Relaxed structures from a DFT study of Si on Al's site at the Sb core of the 30° Shockley partial in AlSb (F-43m)

They can include metastable forms and reference structures, such as a clean host or a free molecule. Learned potentials proposed many of the starting structures, and made any amorphous part.

The defect in the dipole's cell (Al287Sb288Si, charge -1), relaxed in r2SCAN:
576
Lattice="23.3494 -21.4254 1.0394 22.1577 21.4254 -0.9375 0 0 17.4789" pbc="T T T"
Sb 13.614 10.244 -0.397
Al 16.154 11.129 -0.26
Al 31.329 11.159 -0.334
Sb 18.728 6.677 -0.21
Sb 26.322 6.685 -0.177
Al 21.256 7.562 -0.174
Al 28.838 7.579 -0.237
Sb 21.235 10.239 -0.188
Sb 28.812 10.263 -0.242
Al 23.759 11.131 -0.183
Sb 16.184 13.812 -0.231
Al 18.723 14.698 -0.152
Al 26.289 14.712 -0.179
Sb 23.877 3.113 -0.09
Al 18.786 4 -0.138
Al 26.39 4.008 -0.117
Sb 23.771 13.806 -0.144
Sb 18.787 17.374 -0.058
Sb 26.324 17.381 -0.094
Al 16.458 0.43 0.027
Al 24.006 0.44 0.042
Al 21.326 18.283 -0.028
Sb 13.97 -0.476 0.111
Al 14.11 -3.145 0.275
Al 29.27 -3.12 0.255
Sb 31.912 -7.569 0.425
Sb 34.462 -3.913 0.418
Si 11.661 -6.711 0.469
Al 34.444 -6.619 0.527
Sb 11.609 -4.106 0.475
Sb 9.191 -7.58 0.628
Al 6.675 -3.114 0.786
Al 37.022 -3.067 0.914
Sb 6.792 -0.442 0.967
Al 4.319 0.464 1.022
Sb 44.872 -0.463 1.189
Al 42.382 0.448 1.246
Sb 4.625 3.13 1.325
Sb 37.187 -0.405 1.37
Al 7.212 3.961 1.414
Sb 7.251 6.656 1.507
Al 37.577 4.079 1.62
Sb 37.622 6.742 1.659
Al 9.798 7.529 1.702
Sb 12.431 3.039 1.843
Sb 35.07 3.261 1.812
Al 32.586 7.621 1.804
Sb 32.563 10.287 1.836
Al 12.344 11.165 1.763
Sb 10.297 -0.63 1.907
Sb 14.909 6.669 1.87
Sb 30.094 6.686 1.939
Sb 17.432 10.243 1.937
Al 14.945 3.985 1.956
Al 30.158 4.007 2.004
Sb 22.529 6.674 2.017
Al 17.442 7.562 1.96
Al 25.05 7.563 2.008
Sb 25.021 10.237 1.997
Al 19.964 11.131 1.994
Al 27.539 11.13 1.955
Sb 19.985 13.809 2.034
Sb 27.551 13.799 1.978
Sb 32.739 -0.455 2.12
Sb 20.074 3.115 2.067
Sb 27.654 3.111 2.07
Al 22.595 3.999 2.081
Al 22.515 14.705 2.051
Sb 22.569 17.38 2.146
Al 25.097 18.293 2.118
Sb 25.306 -0.459 2.22
Al 20.21 0.445 2.229
Al 27.814 0.436 2.182
Sb 17.696 -0.441 2.26
Al 12.659 0.38 2.285
Sb 20.397 -18.297 2.401
Al 22.92 -17.393 2.367
Sb 22.994 -14.716 2.447
Al 22.993 -6.687 2.45
Sb 22.931 -4.014 2.374
Al 17.862 -3.107 2.391
Al 25.453 -3.13 2.381
Al 17.976 -13.805 2.507
Al 25.525 -13.827 2.461
Sb 17.981 -11.133 2.532
Sb 25.549 -11.149 2.487
Al 28.086 -10.271 2.537
Al 20.5 -10.247 2.484
Sb 20.471 -7.574 2.464
Sb 28.075 -7.591 2.503
Al 15.42 -6.66 2.511
Sb 15.353 -3.999 2.481
Sb 30.565 -4.016 2.482
Al 33.09 -3.08 2.534
Al 12.913 -10.257 2.631
Sb 12.877 -7.554 2.625
Al 30.607 -6.694 2.584
Al 35.05 0.72 2.62
Sb 33.169 -11.193 2.693
Sb 35.716 -7.56 2.744
Al 10.359 -3.122 2.69
Al 7.901 -6.703 2.867
Sb 7.884 -4.061 2.938
Al 38.265 -6.703 2.983
Sb 38.322 -4.022 3.074
Al 40.885 -3.144 3.175
Sb 3.107 -0.452 3.226
Al 8.219 0.388 3.152
Al 0.608 0.453 3.3
Sb 41.138 -0.474 3.41
Al 38.644 0.398 3.509
Sb 8.493 3.054 3.613
Sb 38.8 3.1 3.753
Al 36.357 7.64 3.846
Al 11.064 3.895 3.948
Sb 11.075 6.605 3.923
Al 33.867 4.184 4.005
Sb 33.828 6.826 3.996
Al 13.606 7.544 4.03
Sb 13.613 10.243 3.974
Al 31.305 11.146 4.046
Al 28.831 7.571 4.131
Sb 28.796 10.243 4.129
Al 16.151 11.134 4.11
Sb 16.176 13.819 4.142
Sb 16.254 3.108 4.178
Sb 31.426 3.11 4.176
Al 18.784 3.998 4.235
Al 26.385 3.998 4.249
Sb 18.725 6.675 4.16
Sb 26.319 6.674 4.189
Al 21.254 7.561 4.196
Sb 21.235 10.238 4.18
Al 23.76 11.131 4.186
Sb 23.78 13.807 4.221
Al 18.717 14.701 4.221
Al 26.304 14.707 4.188
Al 31.521 0.412 4.329
Sb 23.874 3.108 4.274
Sb 18.774 17.378 4.323
Sb 26.333 17.381 4.284
Al 21.314 18.284 4.344
Sb 21.523 -0.452 4.402
Sb 29.023 -0.462 4.41
Al 16.399 0.441 4.439
Al 24.031 0.436 4.39
Sb 24.171 -18.292 4.544
Al 21.654 -3.123 4.544
Al 19.145 -17.401 4.602
Al 26.715 -17.397 4.555
Sb 26.787 -14.717 4.647
Al 21.736 -13.825 4.639
Sb 24.261 -7.583 4.643
Al 19.191 -6.682 4.636
Sb 19.14 -4.012 4.57
Sb 26.734 -4.028 4.588
Al 29.258 -3.125 4.631
Sb 13.881 -0.461 4.551
Sb 19.215 -14.72 4.675
Al 29.334 -13.845 4.717
Sb 29.364 -11.156 4.735
Sb 21.754 -11.147 4.666
Al 24.28 -10.259 4.668
Al 16.716 -10.243 4.718
Sb 16.668 -7.575 4.693
Al 26.791 -6.703 4.674
Al 14.087 -3.121 4.678
Sb 14.198 -11.116 4.798
Sb 31.916 -7.565 4.794
Sb 34.48 -3.911 4.783
Al 31.904 -10.263 4.853
Al 11.604 -6.652 4.871
Al 34.45 -6.618 4.893
Sb 11.582 -3.983 4.898
Sb 9.13 -7.615 5.025
Al 6.694 -3.139 5.171
Al 35.106 0.722 5.234
Al 37.061 -3.1 5.262
Sb 6.916 -0.466 5.338
Al 4.414 0.455 5.409
Sb 44.828 -0.458 5.564
Al 42.327 0.449 5.642
Sb 37.416 -0.472 5.718
Sb 4.634 3.129 5.697
Al 7.201 3.994 5.774
Al 37.6 4.091 5.948
Sb 7.249 6.678 5.874
Sb 37.623 6.756 6.007
Sb 35.112 3.239 6.134
Al 9.799 7.538 6.072
Al 12.344 11.168 6.133
Sb 12.393 3.037 6.223
Sb 14.898 6.656 6.244
Al 32.577 7.632 6.209
Sb 32.565 10.29 6.218
Al 14.937 3.968 6.331
Al 30.147 4.009 6.342
Sb 30.087 6.685 6.309
Al 17.435 7.553 6.33
Sb 17.428 10.235 6.304
Al 27.531 11.119 6.327
Sb 20.085 3.115 6.434
Sb 27.645 3.108 6.439
Al 22.603 3.999 6.45
Sb 22.53 6.673 6.385
Al 25.05 7.558 6.374
Sb 25.014 10.231 6.367
Al 19.962 11.124 6.362
Sb 19.987 13.801 6.398
Sb 27.52 13.787 6.369
Al 22.516 14.7 6.416
Sb 32.956 -0.393 6.475
Sb 22.565 17.375 6.509
Al 25.09 18.29 6.488
Sb 17.767 -0.454 6.584
Sb 25.275 -0.465 6.6
Al 20.263 0.446 6.572
Al 27.772 0.434 6.578
Al 22.913 -17.394 6.739
Sb 22.926 -4.018 6.742
Sb 20.385 -18.295 6.774
Sb 22.989 -14.715 6.818
Al 25.522 -13.824 6.831
Sb 20.458 -7.574 6.825
Al 22.983 -6.691 6.816
Sb 15.383 -4.034 6.83
Sb 30.589 -3.993 6.846
Al 17.881 -3.123 6.752
Al 25.447 -3.135 6.751
Al 12.644 0.408 6.79
Al 17.977 -13.799 6.868
Sb 17.975 -11.129 6.895
Sb 25.549 -11.144 6.857
Al 28.088 -10.265 6.91
Al 20.494 -10.246 6.851
Sb 28.082 -7.582 6.875
Al 15.425 -6.7 6.897
Al 33.12 -3.044 6.891
Al 12.932 -10.283 7.005
Sb 12.925 -7.627 6.978
Al 30.618 -6.678 6.952
Sb 33.169 -11.187 7.064
Sb 35.712 -7.557 7.116
Al 7.869 -6.745 7.236
Al 10.377 -3.25 7.203
Sb 7.868 -4.092 7.335
Al 38.259 -6.698 7.363
Sb 38.302 -4.016 7.469
Al 40.861 -3.131 7.554
Sb 3.105 -0.452 7.563
Al 0.613 0.457 7.637
Al 8 0.461 7.629
Sb 41.042 -0.452 7.817
Sb 10.381 -0.657 7.876
Al 38.54 0.484 7.96
Sb 8.46 3.1 7.989
Sb 38.777 3.163 8.134
Al 36.364 7.607 8.219
Al 11.056 3.908 8.338
Al 33.863 4.056 8.349
Sb 11.067 6.614 8.297
Sb 13.612 10.244 8.343
Sb 33.852 6.728 8.353
Al 13.604 7.546 8.402
Al 31.292 11.149 8.412
Sb 16.278 3.109 8.544
Sb 31.387 3.133 8.535
Sb 18.732 6.682 8.529
Al 28.825 7.558 8.503
Sb 28.792 10.229 8.5
Al 16.154 11.128 8.479
Sb 16.184 13.81 8.507
Al 31.601 0.469 8.617
Sb 23.876 3.106 8.646
Al 18.8 4.008 8.6
Al 26.387 3.998 8.621
Sb 26.312 6.671 8.561
Al 21.259 7.564 8.564
Sb 21.232 10.239 8.551
Al 23.756 11.128 8.557
Sb 23.76 13.802 8.598
Al 18.724 14.697 8.586
Al 26.277 14.701 8.568
Sb 29.094 -0.454 8.746
Sb 18.781 17.374 8.679
Sb 26.306 17.372 8.658
Al 21.317 18.282 8.708
Sb 21.516 -0.454 8.781
Al 16.568 0.45 8.775
Al 24.018 0.434 8.771
Sb 24.172 -18.29 8.91
Al 26.714 -17.394 8.927
Sb 19.147 -4.019 8.941
Al 21.656 -3.125 8.915
Sb 14.111 -0.489 8.859
Al 19.141 -17.389 8.977
Sb 19.208 -14.709 9.046
Sb 26.786 -14.716 9.014
Al 21.731 -13.82 9.009
Sb 21.75 -11.141 9.035
Al 24.277 -10.255 9.037
Sb 24.256 -7.578 9.011
Al 19.2 -6.69 9.015
Al 26.79 -6.698 9.042
Sb 26.74 -4.021 8.955
Al 14.14 -3.167 9.029
Al 29.268 -3.122 8.994
Al 29.334 -13.849 9.096
Sb 29.363 -11.16 9.109
Al 16.712 -10.257 9.092
Sb 16.687 -7.589 9.076
Sb 14.2 -11.154 9.177
Al 31.901 -10.263 9.224
Sb 31.911 -7.565 9.165
Al 11.687 -6.854 9.227
Sb 11.709 -4.231 9.248
Sb 34.462 -3.911 9.158
Al 34.444 -6.617 9.266
Sb 9.14 -7.624 9.389
Al 6.655 -3.131 9.542
Al 37.022 -3.065 9.651
Sb 6.72 -0.45 9.767
Al 4.262 0.474 9.811
Sb 44.858 -0.462 9.907
Al 42.371 0.452 9.972
Sb 37.187 -0.402 10.105
Sb 4.611 3.136 10.079
Al 7.192 3.978 10.183
Sb 7.244 6.667 10.259
Al 37.574 4.089 10.36
Sb 37.613 6.755 10.402
Sb 35.068 3.261 10.55
Al 9.794 7.535 10.452
Al 32.583 7.616 10.543
Al 12.344 11.166 10.503
Sb 12.442 3.061 10.578
Sb 14.913 6.675 10.611
Sb 32.569 10.274 10.567
Al 14.969 3.994 10.696
Al 30.156 4 10.745
Sb 30.092 6.677 10.678
Al 17.447 7.565 10.701
Al 25.05 7.561 10.747
Sb 17.431 10.244 10.677
Sb 25.017 10.234 10.737
Al 19.964 11.13 10.735
Al 27.533 11.123 10.691
Sb 27.529 13.792 10.732
Sb 20.087 3.117 10.805
Sb 27.652 3.106 10.81
Al 22.604 4.002 10.819
Sb 22.532 6.675 10.756
Sb 19.981 13.807 10.775
Al 22.51 14.7 10.797
Sb 10.441 -0.68 10.863
Sb 32.737 -0.453 10.861
Al 27.812 0.433 10.923
Sb 22.549 17.374 10.886
Al 25.071 18.286 10.864
Sb 17.789 -0.455 10.987
Sb 25.303 -0.461 10.961
Al 12.841 0.432 11.001
Al 20.276 0.448 10.962
Sb 20.391 -18.293 11.138
Al 22.915 -17.39 11.106
Sb 22.93 -4.016 11.114
Al 17.896 -3.125 11.125
Al 25.452 -3.132 11.121
Sb 22.989 -14.713 11.185
Al 17.97 -13.801 11.248
Al 25.521 -13.825 11.2
Sb 25.545 -11.147 11.226
Al 20.493 -10.246 11.225
Sb 20.461 -7.574 11.207
Sb 28.071 -7.59 11.244
Al 22.985 -6.689 11.191
Sb 15.402 -4.042 11.21
Sb 30.562 -4.014 11.222
Sb 17.973 -11.13 11.273
Al 28.083 -10.271 11.282
Al 15.433 -6.709 11.272
Al 30.604 -6.693 11.324
Al 33.088 -3.079 11.274
Sb 33.167 -11.189 11.435
Al 12.944 -10.319 11.392
Sb 12.949 -7.673 11.415
Al 10.424 -3.303 11.394
Al 35.051 0.721 11.359
Sb 35.715 -7.559 11.482
Al 7.877 -6.73 11.584
Al 38.264 -6.702 11.721
Sb 7.891 -4.074 11.68
Sb 38.319 -4.022 11.812
Al 40.881 -3.143 11.914
Al 8.162 0.384 11.925
Sb 3.02 -0.458 11.969
Al 0.545 0.461 12.035
Sb 41.136 -0.473 12.143
Al 38.642 0.4 12.245
Sb 8.514 3.041 12.351
Sb 38.797 3.103 12.491
Al 36.362 7.629 12.612
Al 11.09 3.889 12.712
Al 33.867 4.18 12.746
Sb 11.078 6.601 12.662
Sb 33.828 6.821 12.735
Sb 13.613 10.244 12.713
Al 13.608 7.546 12.772
Al 31.303 11.138 12.767
Sb 16.276 3.114 12.916
Sb 31.424 3.108 12.918
Sb 18.734 6.682 12.9
Sb 26.318 6.672 12.929
Al 21.261 7.565 12.935
Al 28.831 7.567 12.867
Sb 21.237 10.241 12.921
Sb 28.796 10.237 12.865
Al 16.151 11.135 12.851
Al 23.761 11.132 12.927
Sb 16.173 13.82 12.882
Al 26.3 14.707 12.938
Sb 23.875 3.108 13.016
Al 18.8 4.007 12.971
Al 26.385 3.998 12.989
Sb 23.778 13.806 12.97
Al 18.714 14.7 12.963
Sb 26.329 17.378 13.016
Al 16.506 0.447 13.14
Al 24.038 0.437 13.138
Al 31.519 0.41 13.072
Sb 18.767 17.376 13.063
Al 21.303 18.283 13.087
Sb 14.03 -0.467 13.23
Sb 21.535 -0.452 13.16
Sb 29.019 -0.462 13.153
Sb 24.157 -18.289 13.285
Al 19.141 -17.398 13.341
Al 26.702 -17.389 13.308
Sb 19.151 -4.015 13.32
Sb 26.731 -4.026 13.33
Al 21.662 -3.123 13.289
Sb 19.212 -14.718 13.415
Sb 26.781 -14.712 13.388
Al 21.732 -13.823 13.379
Sb 21.75 -11.145 13.406
Al 24.277 -10.258 13.408
Sb 24.258 -7.581 13.383
Al 19.197 -6.685 13.396
Al 26.789 -6.702 13.414
Al 14.123 -3.14 13.372
Al 29.256 -3.125 13.372
Al 29.332 -13.851 13.476
Sb 29.363 -11.161 13.481
Al 16.719 -10.248 13.473
Sb 16.676 -7.58 13.467
Sb 31.915 -7.565 13.534
Sb 34.479 -3.911 13.523
Sb 14.205 -11.132 13.581
Al 31.902 -10.264 13.596
Al 11.65 -6.761 13.577
Al 34.449 -6.618 13.632
Sb 11.665 -4.126 13.583
Sb 9.139 -7.626 13.74
Al 6.679 -3.109 13.893
Al 37.062 -3.1 14.002
Al 35.109 0.719 13.974
Sb 6.795 -0.439 14.088
Al 4.319 0.464 14.134
Sb 44.803 -0.46 14.312
Al 42.309 0.448 14.384
Sb 4.627 3.128 14.437
Sb 37.421 -0.473 14.458
Al 7.221 3.938 14.542
Sb 7.255 6.639 14.619
Al 37.603 4.082 14.696
Sb 37.629 6.745 14.765
Al 9.799 7.525 14.815
Sb 10.298 -0.64 14.945
Sb 35.113 3.237 14.875
Al 32.579 7.623 14.948
Sb 32.561 10.284 14.947
Al 12.342 11.165 14.873
Sb 12.437 3.036 14.957
Sb 14.91 6.668 14.98
Sb 30.087 6.687 15.049
Sb 17.432 10.241 15.044
Al 14.952 3.984 15.067
Al 30.147 4.009 15.083
Sb 22.535 6.677 15.127
Al 17.443 7.562 15.069
Al 25.055 7.565 15.115
Sb 25.024 10.239 15.107
Al 19.965 11.127 15.103
Al 27.541 11.13 15.06
Sb 19.986 13.803 15.14
Sb 27.555 13.799 15.112
Sb 32.957 -0.394 15.214
Sb 20.085 3.118 15.177
Sb 27.644 3.11 15.181
Al 22.604 4.003 15.191
Al 22.514 14.701 15.159
Sb 22.564 17.375 15.248
Al 25.088 18.29 15.22
Sb 17.76 -0.447 15.347
Al 20.258 0.449 15.327
Al 27.77 0.436 15.324
Sb 25.272 -0.462 15.352
Al 12.669 0.372 15.374
Sb 20.378 -18.296 15.514
Al 22.905 -17.391 15.481
Sb 22.926 -4.016 15.491
Al 17.884 -3.115 15.494
Al 25.446 -3.132 15.496
Sb 22.987 -14.713 15.557
Al 17.981 -13.802 15.615
Al 25.519 -13.821 15.573
Sb 17.981 -11.131 15.645
Sb 25.549 -11.142 15.596
Al 20.499 -10.246 15.598
Sb 20.469 -7.573 15.578
Sb 28.083 -7.581 15.613
Al 22.991 -6.688 15.562
Sb 15.379 -4.013 15.57
Sb 30.589 -3.993 15.586
Al 33.12 -3.045 15.632
Al 28.088 -10.264 15.651
Al 15.431 -6.672 15.664
Al 30.618 -6.678 15.692
Al 10.381 -3.15 15.732
Sb 33.168 -11.197 15.802
Al 12.924 -10.294 15.788
Sb 12.899 -7.61 15.803
Sb 35.71 -7.56 15.856
Al 7.901 -6.697 15.931
Sb 7.893 -4.053 16.044
Al 38.257 -6.699 16.104
Sb 38.301 -4.017 16.211
Al 40.861 -3.134 16.298
Sb 3.07 -0.455 16.305
Al 8.251 0.347 16.316
Al 0.591 0.459 16.384
Sb 41.046 -0.456 16.568
Al 38.543 0.475 16.706
Sb 8.513 3.027 16.734
Sb 38.781 3.151 16.877
Sb 11.078 6.602 17.032
Al 36.365 7.605 16.97
Al 11.078 3.891 17.072
Al 33.865 4.056 17.089
Sb 33.853 6.729 17.095
Al 13.607 7.547 17.139
Sb 16.262 3.102 17.285
Sb 31.389 3.135 17.275
Al 31.604 0.47 17.357
Sb 29.097 -0.452 17.486
Sb 21.498 -0.448 17.541
Sb 24.17 -18.29 17.647
Al 19.143 -17.394 17.72
Al 26.714 -17.393 17.665
Sb 19.134 -4.007 17.694
Sb 26.742 -4.019 17.696
Al 21.649 -3.119 17.662
Sb 19.214 -14.715 17.788
Sb 26.787 -14.715 17.753
Al 29.339 -13.858 17.829
Al 21.735 -13.823 17.752
Sb 29.365 -11.166 17.844
Sb 21.757 -11.145 17.777
Al 16.719 -10.25 17.838
Al 24.283 -10.256 17.779
Sb 16.692 -7.578 17.826
Sb 24.265 -7.579 17.752
Al 19.208 -6.678 17.76
Al 26.796 -6.696 17.782
Sb 14.205 -11.148 17.942
Al 31.902 -10.267 17.962
